Simulation summary

Q: What does DFT (PBEsol) give for rock-salt indium(III) phosphide?
A: The density of states N(E) averaged over approximately EF ± 0.4 eV is 0.497 states/eV per atom.

Task: estimate the vdW-DF2 result for Ag2CuAuSb2 (P-4m2, tetragonal).
Answer: density of states N(E) averaged over approximately EF ± 0.4 eV 0.391 states/eV per atom and highest Gamma-point phonon wavenumber of the calculated cell 123.2 cm^-1

Task: estimate the DFT (PBEsol) result for WIn2PO8 (Cmmm, orthorhombic).
Answer: density of states N(E) averaged over approximately EF ± 0.4 eV 0.200 states/eV per atom, shear modulus (VRH average) 89.56 GPa, Young's modulus (Voigt–Reuss–Hill average) 233.8 GPa, ν (Hill average) 0.306, polycrystalline longitudinal sound velocity 6.662 km/s and isotropic aggregate VS 3.525 km/s

Q: What does r²SCAN+rVV10 give for Ni3O4 (Cmmm) (remark: not the ground state; doubtful)?
A: The density of states N(E) averaged over approximately EF ± 0.4 eV is 0.822 states/eV per atom.